[CCSD(T)//ωB97X-D3(BJ)] gaseous Si(SiH3)Cl2, name: dichloro(silyl)silicon (remark: not checked against measurements): vertical ionization energy = 8.24 eV, EA_vert = 1.68 eV, adiabatic electron affinity = 2.48 eV, anion VDE = 3.13 eV
[r2SCAN + Boltzmann transport with electron-phonon scattering] tetragonal dihafnium silicide [#140] (remark: this method missed its lab check): ρa(295 K), phonon-limited = 33.3 μΩ-cm, ρc(295 K), phonon-limited = 13.5 μΩ-cm, phonon-limited ρ (295 K, from direction-averaged σ) = 22.4 μΩ-cm, electron mean free path at 295 K, ρλ/ρph = 9.25 nm
[LAK] C54 titanium digermanide, a < b < c axis setting (remark: not checked against measurements): product of bulk resistivity and electron mean free path for current along a, with constant mean free path = 12.6 ×10⁻¹⁶ Ω m², ρ₀λ product along b (constant mean free path approximation) = 14.6 ×10⁻¹⁶ Ω m², c-axis ρ₀λ figure of merit in the constant-mean-free-path approximation = 15.4 ×10⁻¹⁶ Ω m², (ρ₀λ)_avg, average over transport directions, constant mean free path = 14.1 ×10⁻¹⁶ Ω m²
[rev-vdW-DF2//r2SCAN+rVV10] clean silicon(001)-2×1 with its top two layers of germanium, reaction BH3(g) → BH2* + H* (dissociative adsorption) at the two atoms of one dimer (bare Ge and bare Ge), in-plane supercell area 2.36 nm² (remark: r2SCAN+rVV10 missed its lab check on barriers): Ea (relative to the adsorbed state) = 0.18 eV, transition state energy with respect to the isolated reactants = -0.98 eV, reverse reaction barrier = 0.20 eV
[LAK ΔSCF on r2SCAN geometries] amorphous phase of In-Ga-Zn-O with 2:1:1 cation stoichiometry, O atom (neighbours In at 2.08 Å (which has 5 O), In at 2.16 Å (6 O), In at 2.19 Å (6 O); 2.93 Å from the defect) at an O vacancy holding one H (charge -1; as H on metal; the missing O was bonded to 1 In and 2 Ga; nearest metals Ga at 1.8 Å, In at 2.1 Å, Ga at 2.7 Å, In at 3.2 Å and Zn at 3.3 Å) (remark: not checked against measurements; a learned potential made the glass; it may ionize in a larger cell; metals trap two of the electrons, and in HSE06 such forms are almost never as stable as charge +1; includes a lasting rearrangement of the glass; without the cell's charged background, about 0.2 eV higher per unit of positive charge): O 1s XPS binding energy shift vs. the mean over O atoms in the defect-free film = -0.88 eV
[transition-state theory on optB88-vdW//r2SCAN+rVV10] amorphous Al2O3 with 7.2 OH/nm², reaction [C6H5S]* + Mo(CO)6 → [C6H5S]Mo(CO)5* + CO at a full inhibitor layer of benzenethiol (bound by PhSH + OH* → C6H5S* + H2O; 2.7 per nm²), A = 1.11 nm², P = 10 Pa (remark: not checked against measurements; from a constrained structure, not a true saddle; one patch of a glass that a learned potential made; the slab has a lower form; with estimated vibrations): log10 of the net turnover frequency in s⁻¹ at 150 °C, neglecting competing reactions = -4.6, log10 of the net turnover frequency in s⁻¹ at 250 °C, neglecting competing reactions = -3.7, log10 of the net turnover frequency in s⁻¹ at 350 °C, neglecting competing reactions = -3.2
[harmonic transition-state theory on rev-vdW-DF2] SiH2F2* → SiH2F* + F* on Mo(110) (remark: this method missed its lab check on barriers; it probably has a faster way to split): log10(k1/s⁻¹), forward step, T = 200 °C = 7.7, log10(k1/s⁻¹), forward step, T = 300 °C = 8.6, log10(k1/s⁻¹), forward step, T = 400 °C = 9.2, log10 of the reverse rate coefficient in s⁻¹ per surface site at 300 °C, for unit coverages of the reacting species = 7.6, log10 of the reactive sticking coefficient at 300 °C = 0.0
[ωB97M-V/SMD//B3LYP-D4 with no outer waters] aqueous [Fe(C3H4N2)(OH)(H2O)4]⁺, octahedral, quintet, ligand bound by 1 ring N, protonated at ring N; ligand, in any protonation state: imidazole: WBI between Fe and the donor N atom in the ligand ring = 0.21, iron–hydroxo Wiberg bond order (WBO) = 0.34, minimum Fe–water Wiberg bond order = 0.09, maximum Fe–OH₂ Wiberg bond index = 0.14
[ωB97M-V//ωB97X-D3(BJ)] gas-phase dissociation Ru(NMe2)2⁻ → Ru(NMe2)⁻ + NMe2 (remark: not checked against measurements; a ground state's spin is unsure; spin-contaminated): dissociation energy D_0 = 3.08 eV
[r2SCAN] H at an interstitial site in amorphous In-Ga-Zn oxide (In:Ga:Zn = 1:3:6 at. ratio), charge +1, hydroxyl O bonded to Zn at 2.03 and 2.17 Å and In at 2.28 Å, next O at 1.86 Å from H (remark: a learned potential made the glass; this method's wavenumbers just missed their lab check): harmonic vibrational frequency of the O-H stretch = 3318 cm-1, O–H distance = 0.987 angstrom, Bader charge of H = 0.61 e
[RPBE//rev-vdW-DF2] CH3CH2CH3(ads) → CH3CH2CH2(ads) + H(ads) on Al-terminated Al3Ta(110) (remark: not checked against measurements): reaction energy relative to isolated adsorbed species, without coadsorbate interactions = 0.77 eV
[r2SCAN] germanium, S_i center, lowest-energy structure on the migration pathway (remark: this method missed its lab check): relaxation volume in charge state 0 = 24.7 Å^3